Relaxed structures from a DFT study of interstitial O near the interface of SiO2 on GaN(1-100)

They can include metastable forms and reference structures, such as a clean host or a free molecule. Learned potentials proposed many of the starting structures, and made any amorphous part.

A periodic cell (Ga80H4N80O71Si35, charge +2), relaxed in r2SCAN:
270
Lattice="12.7344 0 0 0 10.3688 0 -0.7418 0.9081 25.2844" pbc="T T T"
N 10.886 4.706 0.409
Ga 10.903 2.735 0.582
Ga 10.931 7.939 0.629
Ga 1.393 8.05 0.596
N 10.851 9.893 0.637
N 1.462 10.037 0.591
Ga 1.403 2.803 0.667
N 7.703 4.622 0.702
N 1.396 4.757 0.664
N 4.574 4.866 0.656
Ga 7.736 8.026 0.688
Ga 4.591 2.902 0.797
Ga 4.55 8.09 0.826
N 4.619 10.037 0.834
Ga 7.731 2.71 0.943
N 7.696 9.993 0.905
Ga 12.519 0.245 1.477
Ga 9.334 5.371 1.533
Ga 12.477 5.431 1.452
N 12.512 2.195 1.566
Ga 2.96 5.494 1.599
N 9.343 7.319 1.619
N 12.545 7.382 1.578
Ga 9.348 0.218 1.712
Ga 2.979 0.298 1.683
N 2.978 2.248 1.681
N 9.406 2.163 1.724
Ga 6.172 5.441 1.663
N 2.914 7.435 1.68
N 6.162 7.385 1.694
Ga 6.148 0.283 1.834
N 6.11 2.221 1.834
N 12.504 4.796 3.344
Ga 12.51 2.834 3.399
N 2.967 4.823 3.443
N 9.347 4.785 3.416
Ga 9.353 7.981 3.448
Ga 12.528 8.017 3.407
N 12.528 9.981 3.371
Ga 9.375 2.833 3.51
Ga 2.963 2.868 3.493
N 6.154 4.815 3.507
Ga 2.935 8.04 3.498
Ga 6.162 8.015 3.52
N 9.353 9.938 3.523
N 2.963 9.997 3.502
Ga 6.149 2.866 3.602
N 6.149 9.964 3.617
Ga 1.345 5.442 4.328
Ga 10.945 5.431 4.33
Ga 7.776 0.242 4.44
Ga 10.964 0.235 4.365
Ga 1.348 0.264 4.359
Ga 4.538 0.264 4.446
N 1.354 2.218 4.381
N 7.778 2.2 4.449
N 10.964 2.191 4.411
Ga 7.774 5.436 4.381
Ga 4.544 5.459 4.391
N 1.349 7.393 4.415
N 4.538 7.404 4.426
N 7.769 7.379 4.42
N 10.957 7.38 4.387
N 4.535 2.217 4.46
Ga 10.942 2.846 6.222
Ga 1.358 2.854 6.205
N 1.359 4.808 6.196
N 4.557 4.814 6.245
N 7.768 4.801 6.236
N 10.937 4.8 6.199
Ga 1.362 8.034 6.236
Ga 7.768 8.026 6.24
Ga 10.953 8.022 6.216
N 1.365 9.99 6.222
N 10.952 9.976 6.224
Ga 7.773 2.849 6.258
Ga 4.552 2.862 6.261
Ga 4.546 8.036 6.251
N 4.545 9.986 6.282
N 7.767 9.977 6.28
Ga 2.945 0.264 7.142
Ga 6.159 0.262 7.133
Ga 12.521 0.256 7.143
Ga 6.17 5.446 7.128
Ga 9.361 5.438 7.143
Ga 12.512 5.443 7.134
Ga 2.946 5.453 7.119
Ga 9.371 10.623 7.146
N 2.948 2.215 7.151
N 6.164 2.215 7.165
N 9.361 2.209 7.189
N 12.519 2.208 7.164
N -0.205 7.395 7.208
N 2.949 7.406 7.2
N 6.154 7.396 7.158
N 9.368 7.39 7.165
Ga -0.233 2.86 8.971
Ga 2.954 2.869 8.95
Ga 6.179 2.87 8.972
Ga 9.354 2.858 9.01
N -0.227 4.814 8.996
N 2.951 4.822 8.974
N 6.177 4.817 8.988
N 9.358 4.806 9.006
Ga -0.197 8.028 9.042
Ga 2.947 8.044 9.031
Ga 6.161 8.036 8.97
Ga 9.377 8.034 8.98
N -0.217 9.981 9.004
N 2.955 9.996 9.012
N 6.161 9.988 8.983
N 9.364 9.99 9
Ga 4.564 5.466 9.837
Ga 4.576 10.636 9.833
Ga 7.759 10.655 9.849
N 1.37 2.204 9.871
N 4.568 2.215 9.87
Ga 7.773 5.432 9.919
Ga 1.36 5.479 9.89
N 4.563 7.42 9.947
N 7.762 7.385 9.87
Ga 1.351 10.619 9.89
Ga 10.942 10.632 9.925
N 7.745 2.237 9.957
N 10.935 2.22 9.959
Ga 10.929 5.434 9.957
N 10.949 7.389 9.975
N 1.393 7.427 10.071
Ga 1.348 2.917 11.632
Ga 4.569 2.913 11.643
Ga 7.789 8.053 11.639
N 1.353 4.866 11.716
N 4.566 4.855 11.665
N 7.732 10.002 11.67
Ga 7.743 2.882 11.795
Ga 10.944 2.875 11.784
N 7.784 4.819 11.802
N 10.907 4.82 11.826
Ga 4.582 8.02 11.768
Ga 10.954 8.015 11.793
N 1.374 9.949 11.795
N 4.573 9.974 11.754
N 10.949 9.97 11.764
Ga 1.381 8.007 11.975
Ga 2.965 10.721 12.36
N 2.959 2.222 12.511
N -0.156 2.169 12.626
Ga 6.149 5.383 12.65
Ga 2.972 5.458 12.62
N 6.241 7.395 12.645
Ga 6.179 10.645 12.554
Ga 9.334 10.617 12.613
N 6.099 2.19 12.713
N 9.338 2.177 12.661
N 9.303 7.444 12.678
Ga -0.226 10.579 12.746
Ga -0.218 5.388 12.781
Ga 9.345 5.453 12.831
N -0.243 7.343 12.935
N 3.109 7.465 12.972
H 9.363 2.466 13.642
O 2.943 4.423 14.064
Si 2.904 2.858 14.17
O 5.981 4.428 14.2
O 9.029 9.801 14.201
Si 0.045 2.769 14.267
Si 5.759 2.854 14.337
O -0.154 4.352 14.279
Si 6.372 7.891 14.293
Si 9.199 8.208 14.271
O -0.153 9.622 14.304
O 6.169 9.597 14.264
O 9.406 5.047 14.604
Si 12.16 8.094 14.56
Si 3.56 7.625 14.731
O 1.528 2.275 14.775
O 4.278 2.308 14.8
O 10.591 7.842 14.949
O 5.115 7.167 14.973
O 7.811 7.616 14.95
H 6.561 10.103 15.001
O 11.668 1.907 15.052
O 2.492 6.559 15.346
O 6.655 2.091 15.418
O 3.59 9.071 15.512
O 0.087 7.36 15.818
Si 9.32 4.675 16.175
O 3.079 5.613 16.289
O 7.864 4.066 16.515
Si 11.348 2.259 16.603
O 10.357 3.502 16.561
Si 7.222 2.644 16.855
O 8.168 1.392 17.16
Si 3.794 9.215 17.186
O 0.005 2.673 17.293
O 9.57 5.839 17.254
O 10.722 0.986 17.36
Si 0.053 7.562 17.439
O 0.311 9.152 17.611
O 2.681 10.309 17.584
O 3.561 7.721 17.749
Si 2.78 6.311 17.76
O 5.2 9.645 17.903
O 1.216 6.581 18.01
O 6.196 2.895 18.057
Si 9.331 1.026 18.193
O 11.441 7.232 18.234
Si 1.373 9.973 18.497
O 3.476 5.21 18.686
Si 10.074 6.482 18.652
O 9.037 9.966 18.796
Si 0.396 2.486 18.855
O 0.782 0.946 19.126
O 1.615 3.459 19.137
O 8.898 7.459 19.149
O 9.382 2.217 19.285
Si 5.692 2.506 19.549
O 4.097 2.732 19.497
Si 5.582 9.789 19.532
Si 3.049 3.939 19.606
O 1.835 8.941 19.62
O 6 0.953 19.811
O 11.899 2.924 19.779
Si 8.524 8.856 19.839
O 10.376 5.526 19.938
O 6.897 8.926 19.947
Si 10.536 2.363 20.426
O 4.287 9.422 20.449
O 6.377 3.368 20.74
Si 2.877 8.673 20.809
O 10.833 0.868 20.922
O 3.188 7.099 20.868
O 3.019 4.473 21.118
O 8.095 5.313 21.162
O 5.366 5.732 21.242
O 9.372 9.063 21.221
Si 9.693 5.035 21.337
O 9.995 3.444 21.488
Si 6.627 4.75 21.556
Si 3.778 5.805 21.61
O 12.032 8.97 21.767
Si 10.675 9.879 21.789
O 2.038 9.104 22.107
O 10.307 5.728 22.701
Si 0.564 9.274 22.777
O 0.32 10.866 23.094
O 6.654 4.669 23.18
O 3.404 5.851 23.184
O 10.521 10.421 23.298
O 2.633 0.891 23.837
O 8.209 11.048 23.82
O 8.251 6.599 23.938
O 5.427 11.089 23.888
Si 9.857 6.457 24.089
O 5.615 6.833 24.128
O 0.542 8.423 24.149
Si 1.096 1.287 24.243
Si 9.744 1.04 24.275
Si 6.877 5.855 24.251
O 10.428 7.919 24.348
O 10.097 2.603 24.356
O 0.783 2.85 24.355
Si 4.029 6.672 24.405
Si 6.861 1.18 24.543
Si 4.028 1.318 24.498
O 4.071 2.915 24.542
O 3.482 8.158 24.538
H 7.04 8.732 24.466
O 6.966 2.752 24.668
H 0.693 6.008 24.983

A periodic cell (Ga80H4N80O71Si35, charge +1, net moment 1 μB), relaxed in r2SCAN:
270
Lattice="12.7344 0 0 0 10.3688 0 -0.7418 0.9081 25.2844" pbc="T T T"
N 10.899 4.709 0.413
Ga 10.908 2.736 0.589
N 4.578 4.842 0.632
Ga 10.935 7.942 0.648
Ga 1.395 8.048 0.604
N 10.854 9.895 0.643
N 1.465 10.038 0.597
Ga 1.407 2.8 0.681
N 7.719 4.614 0.697
N 1.4 4.753 0.667
Ga 7.741 8.019 0.688
Ga 4.596 2.885 0.799
Ga 4.553 8.062 0.797
N 4.624 10.016 0.823
Ga 7.735 2.702 0.941
N 7.7 9.987 0.9
Ga 12.522 0.243 1.488
Ga 9.342 5.367 1.54
Ga 12.485 5.429 1.465
N 12.514 2.193 1.571
Ga 6.175 5.428 1.649
Ga 2.971 5.484 1.591
N 9.345 7.315 1.624
N 12.551 7.38 1.588
Ga 9.348 0.215 1.717
Ga 2.988 0.285 1.686
N 2.984 2.236 1.682
N 9.409 2.159 1.723
N 2.923 7.425 1.671
N 6.163 7.372 1.682
Ga 6.15 0.269 1.831
N 6.115 2.208 1.832
N 12.506 4.789 3.348
Ga 12.512 2.827 3.407
N 2.973 4.813 3.435
N 9.349 4.777 3.418
Ga 12.533 8.011 3.419
N 12.528 9.975 3.372
Ga 9.373 2.825 3.515
Ga 2.969 2.857 3.497
N 6.154 4.803 3.495
Ga 2.943 8.028 3.496
Ga 6.16 8.002 3.516
Ga 9.351 7.973 3.458
N 9.352 9.931 3.523
N 2.967 9.985 3.498
Ga 6.15 2.855 3.602
N 6.149 9.95 3.607
Ga 1.353 5.433 4.331
Ga 10.947 5.423 4.338
Ga 7.77 0.23 4.444
Ga 10.963 0.226 4.37
Ga 1.353 0.253 4.361
Ga 4.541 0.25 4.449
N 1.357 2.209 4.377
N 7.776 2.189 4.447
N 10.963 2.183 4.409
Ga 4.549 5.446 4.395
Ga 7.769 5.425 4.385
N 1.357 7.383 4.413
N 4.541 7.39 4.424
N 7.764 7.368 4.42
N 10.958 7.372 4.388
N 4.538 2.205 4.458
Ga 1.362 2.84 6.208
Ga 10.94 2.833 6.227
N 1.364 4.795 6.193
N 4.559 4.799 6.242
N 7.759 4.788 6.235
N 10.935 4.789 6.199
Ga 1.371 8.022 6.242
Ga 7.756 8.013 6.249
Ga 10.954 8.012 6.224
N 1.368 9.977 6.21
N 10.949 9.966 6.22
Ga 4.553 2.845 6.267
Ga 7.765 2.834 6.264
Ga 4.547 8.021 6.259
N 4.546 9.97 6.271
N 7.756 9.963 6.273
N 2.948 2.199 7.146
Ga 2.952 5.437 7.128
Ga 6.163 5.431 7.15
Ga 9.353 5.425 7.142
Ga 12.517 5.432 7.133
Ga -0.208 10.609 7.141
Ga 2.949 10.613 7.148
Ga 9.359 10.608 7.142
N 6.161 2.199 7.168
N 9.357 2.195 7.183
N 12.518 2.195 7.155
N -0.2 7.383 7.204
N 2.952 7.388 7.202
N 6.148 7.38 7.17
N 9.365 7.375 7.155
Ga 6.149 10.61 7.155
Ga -0.227 2.843 8.968
Ga 2.961 2.84 8.958
Ga 6.163 2.845 8.988
Ga 9.335 2.837 9.011
N -0.223 4.799 8.99
N 2.955 4.798 8.974
N 6.167 4.798 9.003
N 9.346 4.786 8.998
Ga -0.183 8.023 9.046
Ga 2.96 8.03 9.047
Ga 6.142 8.02 9.001
Ga 9.363 8.021 8.976
N -0.208 9.971 8.985
N 2.958 9.975 8.985
N 6.142 9.969 8.985
N 9.344 9.976 8.981
N 1.363 2.186 9.862
N 4.56 2.19 9.87
N 10.933 2.208 9.943
Ga 4.555 5.446 9.879
Ga 7.765 5.413 9.937
Ga 10.918 5.419 9.921
Ga 1.375 5.463 9.882
N 7.764 7.364 9.866
Ga 1.381 10.588 9.908
Ga 4.55 10.598 9.902
Ga 7.733 10.628 9.869
Ga 10.934 10.616 9.879
N 7.739 2.216 9.956
N 4.548 7.395 9.985
N 10.95 7.369 9.951
N 1.4 7.403 10.081
Ga 1.387 2.877 11.624
Ga 7.768 8.039 11.646
Ga 4.553 2.849 11.662
N 1.354 4.841 11.718
N 4.548 4.808 11.696
N 1.392 9.945 11.739
N 4.53 9.966 11.729
N 7.717 9.985 11.675
N 10.924 9.965 11.699
Ga 7.706 2.839 11.81
Ga 10.916 2.848 11.764
N 7.791 4.782 11.812
N 10.903 4.798 11.809
Ga 4.579 8.031 11.842
Ga 10.93 8.023 11.758
Ga 1.436 8.029 11.999
N 2.941 2.233 12.528
N -0.169 2.153 12.623
Ga -0.226 5.471 12.588
N 6.248 7.341 12.618
Ga -0.216 10.515 12.617
Ga 9.31 10.591 12.594
N 6.084 2.149 12.725
N 9.333 2.156 12.651
Ga 2.987 5.429 12.674
Ga 6.145 5.389 12.656
N 9.32 7.424 12.661
Ga 2.965 10.614 12.714
Ga 6.132 10.552 12.67
Ga 9.332 5.447 12.836
N -0.238 7.364 12.913
N 3.096 7.38 13.111
H 9.354 2.433 13.635
Si 2.892 2.862 14.163
O -0.158 4.279 14.238
O 2.742 4.442 14.158
O 5.983 4.426 14.191
O 6.101 9.547 14.196
O -0.264 9.679 14.237
O 9.17 9.784 14.194
H 2.867 10.287 14.192
Si 0.06 2.53 14.269
Si 5.763 2.851 14.33
Si 6.371 7.973 14.266
Si 9.219 8.19 14.267
Si 12.146 8.137 14.526
O 9.606 5 14.598
O 1.528 2.242 14.827
O 4.269 2.396 14.828
Si 3.625 7.506 14.905
O 7.832 7.596 14.894
O 10.613 7.765 14.948
O 5.202 7.093 14.955
O 11.605 1.913 15.108
O 6.664 2.143 15.429
O -0.117 4.816 15.468
O 3.677 8.943 15.692
O 2.834 6.461 15.844
O 0.204 7.539 15.78
Si 9.415 4.703 16.181
O 7.955 4.101 16.449
Si 11.382 2.26 16.689
O 10.466 3.564 16.675
Si 7.285 2.694 16.813
O 8.255 1.466 17.127
O 0.098 2.564 17.3
O 9.61 5.885 17.254
Si 3.893 9.185 17.306
Si 0.088 7.674 17.41
O 10.754 1.005 17.462
Si 2.769 6.44 17.484
O 0.358 9.25 17.654
O 2.785 10.309 17.682
O 1.227 6.642 17.931
O 3.638 7.719 17.963
O 5.287 9.646 18.009
O 6.33 2.987 18.062
O 3.391 5.11 18.146
Si 9.324 1.066 18.23
O 11.456 7.333 18.175
Si 10.113 6.558 18.637
Si 1.453 10.007 18.558
O 8.98 10.018 18.829
Si 0.46 2.481 18.879
O 1.63 3.504 19.147
O 0.891 0.974 19.232
O 8.917 7.508 19.152
O 9.373 2.245 19.339
O 4.158 2.82 19.338
Si 3.109 4.038 19.341
Si 5.745 2.579 19.508
Si 5.626 9.866 19.613
O 11.917 2.93 19.73
O 1.851 8.953 19.685
O 6.059 1.037 19.825
O 10.454 5.615 19.932
Si 8.527 8.889 19.873
O 6.914 8.977 20.078
Si 10.572 2.39 20.429
O 4.3 9.599 20.526
O 6.384 3.438 20.729
O 3.171 4.679 20.809
O 10.871 0.9 20.941
O 3.346 7.242 20.926
Si 2.928 8.776 20.858
O 8.181 5.336 21.148
O 5.507 5.848 21.23
O 9.414 9.082 21.232
Si 9.78 5.089 21.325
O 10.097 3.504 21.486
Si 6.707 4.799 21.54
Si 3.91 5.892 21.538
O 12.059 8.988 21.772
Si 10.708 9.904 21.796
O 2.063 9.157 22.154
O 10.363 5.774 22.706
Si 0.579 9.294 22.792
O 3.496 5.787 23.11
O 0.313 10.882 23.111
O 6.716 4.678 23.163
O 10.534 10.431 23.307
O 2.631 0.898 23.841
O 8.215 11.049 23.819
O 8.277 6.609 23.941
O 5.431 11.078 23.883
Si 9.884 6.474 24.099
O 5.637 6.821 24.131
Si 6.907 5.855 24.248
O 0.545 8.431 24.155
Si 9.748 1.042 24.282
Si 1.097 1.296 24.256
O 10.095 2.607 24.36
O 0.788 2.86 24.363
Si 4.045 6.625 24.368
O 10.445 7.936 24.365
Si 6.864 1.175 24.54
Si 4.034 1.309 24.496
O 4.081 2.904 24.541
O 3.478 8.105 24.515
H 7.051 8.73 24.465
O 6.957 2.748 24.662
H 0.69 6 24.985

A periodic cell (Ga80H4N80O71Si35), relaxed in r2SCAN:
270
Lattice="12.7344 0 0 0 10.3688 0 -0.7418 0.9081 25.2844" pbc="T T T"
N 10.897 4.725 0.397
Ga 10.912 2.753 0.579
Ga 10.938 7.959 0.637
Ga 1.393 8.066 0.631
N 10.858 9.913 0.64
N 1.475 10.055 0.601
Ga 1.41 2.818 0.676
N 7.715 4.633 0.696
N 1.404 4.771 0.663
N 4.584 4.866 0.664
Ga 7.741 8.04 0.676
Ga 4.602 2.907 0.804
Ga 4.555 8.091 0.817
N 4.631 10.041 0.822
Ga 7.739 2.72 0.932
N 7.706 10.008 0.89
Ga 12.526 0.26 1.487
Ga 9.344 5.383 1.53
Ga 12.484 5.443 1.455
N 12.516 2.209 1.56
Ga 2.968 5.502 1.602
N 9.344 7.331 1.604
N 12.542 7.393 1.586
Ga 9.353 0.233 1.712
Ga 2.994 0.305 1.689
N 9.412 2.176 1.71
N 2.987 2.254 1.675
Ga 6.183 5.449 1.665
N 2.924 7.442 1.678
N 6.17 7.392 1.678
Ga 6.159 0.288 1.829
N 6.123 2.225 1.825
N 12.503 4.798 3.332
Ga 12.511 2.837 3.401
N 2.97 4.823 3.433
N 9.348 4.788 3.399
Ga 9.35 7.986 3.44
Ga 12.525 8.022 3.414
N 12.528 9.986 3.362
Ga 9.375 2.837 3.505
Ga 2.968 2.869 3.495
N 6.158 4.814 3.494
Ga 2.942 8.042 3.5
Ga 6.165 8.016 3.513
N 9.352 9.942 3.51
N 2.969 9.998 3.493
Ga 6.155 2.866 3.6
N 6.153 9.964 3.6
Ga 1.347 5.44 4.324
Ga 10.943 5.43 4.325
Ga 7.775 0.24 4.442
Ga 10.962 0.235 4.365
Ga 1.352 0.262 4.357
Ga 4.544 0.261 4.447
N 1.356 2.216 4.363
N 4.54 2.213 4.444
N 7.781 2.197 4.434
N 10.962 2.19 4.394
Ga 7.776 5.434 4.378
Ga 4.549 5.454 4.39
N 1.351 7.39 4.392
N 4.545 7.399 4.404
N 7.77 7.377 4.401
N 10.949 7.378 4.364
Ga 1.357 2.84 6.201
Ga 10.934 2.834 6.219
N 1.355 4.794 6.172
N 4.559 4.799 6.222
N 7.765 4.788 6.213
N 10.925 4.788 6.172
Ga 1.361 8.023 6.222
Ga 4.55 8.024 6.242
Ga 7.763 8.017 6.234
Ga 10.94 8.015 6.202
N 1.363 9.978 6.196
N 10.944 9.968 6.205
Ga 4.552 2.847 6.26
Ga 7.769 2.836 6.258
N 4.546 9.973 6.26
N 7.76 9.967 6.262
N 2.946 2.196 7.125
N 6.163 2.197 7.147
N 12.513 2.192 7.133
Ga 2.946 5.433 7.108
Ga 6.168 5.429 7.126
Ga 9.354 5.423 7.138
Ga 12.502 5.426 7.114
N 6.155 7.378 7.13
N 9.361 7.375 7.14
N 12.516 7.376 7.15
Ga 2.944 10.612 7.142
Ga 6.152 10.611 7.147
Ga 9.361 10.608 7.147
Ga 12.522 10.609 7.136
N 9.355 2.194 7.172
N 2.95 7.383 7.152
Ga 2.953 2.831 8.947
N -0.251 4.78 8.949
N 2.947 4.788 8.938
Ga -0.239 2.828 8.958
Ga 6.165 2.835 8.976
Ga 9.337 2.83 9.012
N 6.176 4.786 8.96
N 9.344 4.779 8.977
Ga -0.217 8.014 8.986
Ga 2.949 8.018 8.995
Ga 6.155 8.015 8.96
Ga 9.363 8.014 8.973
N -0.216 9.962 8.966
N 2.951 9.962 8.968
N 6.146 9.964 8.969
N 9.348 9.969 8.978
N 1.359 2.164 9.828
N 4.559 2.176 9.841
Ga 1.341 5.433 9.845
Ga 4.562 5.427 9.828
N 7.758 7.355 9.847
N 7.735 2.205 9.945
N 10.927 2.193 9.932
Ga 7.764 5.401 9.919
Ga 10.915 5.405 9.935
N 1.359 7.381 9.946
N 4.559 7.379 9.892
N 10.944 7.36 9.928
Ga 1.372 10.578 9.91
Ga 4.544 10.591 9.885
Ga 7.735 10.618 9.869
Ga 10.942 10.602 9.899
Ga 1.351 2.83 11.611
Ga 4.552 2.818 11.645
N 1.31 4.781 11.642
N 4.576 4.769 11.624
Ga 7.774 8.023 11.637
Ga 4.604 8.039 11.723
N 1.382 9.94 11.74
N 10.947 9.941 11.711
N 4.531 9.968 11.712
N 7.722 9.97 11.67
Ga 7.705 2.831 11.808
Ga 10.933 2.84 11.771
N 7.777 4.773 11.779
N 10.887 4.787 11.789
Ga 1.337 8.008 11.815
Ga 10.954 7.991 11.757
N 2.937 2.245 12.516
Ga 2.951 5.342 12.509
N -0.178 2.13 12.618
N 9.329 2.139 12.637
Ga 6.132 5.377 12.627
N 3.004 7.29 12.604
N 6.228 7.336 12.597
N 9.324 7.402 12.636
Ga 9.328 10.573 12.587
N 6.083 2.139 12.726
Ga -0.221 5.362 12.713
Ga -0.207 10.529 12.693
Ga 6.131 10.547 12.66
Ga 2.957 10.603 12.74
Ga 9.327 5.42 12.817
N -0.225 7.315 12.869
H 9.357 2.416 13.621
O 2.842 7.784 13.972
Si 2.881 2.94 14.143
O 2.86 4.54 14.107
Si 0.02 2.771 14.242
O -0.237 4.349 14.228
O 6.02 4.425 14.17
Si 6.393 7.974 14.242
Si 9.261 8.161 14.244
O 6.103 9.543 14.185
O 9.221 9.758 14.186
H 2.964 10.351 14.239
Si 5.755 2.859 14.329
O -0.215 9.601 14.268
Si 12.209 8.049 14.506
O 9.369 4.978 14.598
O 1.507 2.372 14.784
O 4.253 2.445 14.82
O 7.857 7.604 14.863
O 10.653 7.701 14.909
O 5.286 7.074 15.001
O 11.671 1.919 15.083
Si 3.77 7.507 15.31
O 6.638 2.148 15.447
O 0.225 7.386 15.781
O 3.882 8.946 16.041
Si 9.307 4.678 16.182
O 3.095 6.388 16.229
Si 11.367 2.289 16.623
O 10.359 3.521 16.602
O 7.863 4.092 16.615
Si 7.251 2.631 16.857
O 8.279 1.427 17.092
O 9.588 5.875 17.234
O 0.017 2.737 17.317
O 10.79 1.017 17.442
Si 0.134 7.59 17.404
O 0.483 9.157 17.627
Si 3.954 9.224 17.627
Si 2.838 6.45 17.825
O 2.841 10.362 17.923
O 6.29 2.743 18.137
O 1.246 6.603 18.065
Si 9.357 1.069 18.202
O 11.472 7.307 18.153
O 3.621 7.785 18.322
O 5.36 9.675 18.278
O 3.459 5.148 18.53
Si 10.107 6.558 18.599
Si 1.421 10.002 18.623
Si 0.391 2.51 18.872
O 8.978 10.059 18.879
O 0.701 0.956 19.149
O 8.936 7.544 19.116
O 1.651 3.41 19.192
O 9.389 2.265 19.299
O 4.159 2.739 19.498
Si 3.097 3.939 19.549
Si 5.748 2.498 19.632
O 11.911 2.987 19.804
O 1.778 9.041 19.847
O 10.411 5.625 19.915
Si 8.578 8.895 19.906
Si 5.669 9.824 19.881
O 6.034 1.003 20.157
O 6.989 8.954 20.259
Si 10.541 2.425 20.432
O 6.418 3.471 20.742
O 4.331 9.425 20.73
O 10.843 0.94 20.968
O 3.142 7.105 20.954
Si 2.886 8.69 20.952
O 3.096 4.498 21.056
O 8.124 5.43 21.151
O 9.491 9.055 21.244
Si 9.721 5.125 21.306
O 5.397 5.825 21.26
O 9.995 3.531 21.47
Si 6.666 4.844 21.548
Si 3.805 5.818 21.621
O 12.09 9.009 21.781
Si 10.743 9.928 21.807
O 2.087 9.079 22.285
O 10.331 5.794 22.687
Si 0.582 9.28 22.839
O 0.335 10.877 23.125
O 6.698 4.711 23.169
O 3.444 5.795 23.203
O 10.557 10.441 23.322
O 2.645 0.93 23.838
O 8.228 11.065 23.811
O 8.264 6.639 23.945
O 5.44 11.105 23.877
Si 9.871 6.493 24.086
O 5.624 6.848 24.136
O 0.492 8.423 24.2
Si 9.76 1.058 24.28
Si 1.109 1.311 24.261
O 10.108 2.623 24.35
Si 6.896 5.884 24.255
O 0.789 2.873 24.358
Si 4.039 6.656 24.413
O 10.434 7.953 24.352
Si 6.876 1.197 24.531
Si 4.045 1.335 24.496
O 4.097 2.931 24.543
O 3.477 8.136 24.54
H 7.036 8.762 24.451
O 6.977 2.769 24.649
H 0.699 6.024 24.983
